Computed values

Task: estimate the r2SCAN meta-GGA result for hexagonal AgVS$_{2}$ (space group P-6m2).
Answer: average Ag Bader charge 0.30 e, average V Bader charge 1.44 e and average S Bader charge -0.87 e